{"formula": "orthorhombic C4 Cr2 Mo1 W1", "sg": "Pmm2", "case": "neutral chromium monovacancy (V_{Cr}) (site 1 of 2), cell size N_atoms = 32", "xc": "PBEsol", "density of states within about 0.4 eV of the Fermi level [states/eV per atom]": 0.365}